Simulation summary

| Crystal | Space group | Method | Result |
|---|---|---|---|
| Hf2O | P-31m | DFT-PBEsol | ΔHf -1.84 eV per atom |
| cubic Pt6Sn2B | Fm-3m, cubic | DFT-r2SCAN | total magnetic moment per atom 0.00 μB/atom |